Formula	Space group	Case	Method	Result
CoSi2	Fm-3m	Os interstitial migration	DFT-r2SCAN	q_Bader(Os) at the transition state -1.57 e; magnetic moment of Os at the transition state 0.04 μ_B; relaxation volume at the saddle point 15.0 Å³; d_min(Os-Si) at the TS 2.29 angstrom; d_min(Os-Co) at the TS 2.82 angstrom
RhSi	Pnma	Os migration by the interstitial mechanism, axes b < a < c	DFT-r2SCAN	osmium Bader net charge in the minimum-energy state -1.09 e; Os magnetic moment in the lowest-energy configuration 0 μ_B; relaxation volume in the lowest-energy state 20.5 Å³; closest Os-Si contact in the lowest-energy structure 2.40 angstrom; closest Os-Rh contact in the lowest-energy structure 2.62 angstrom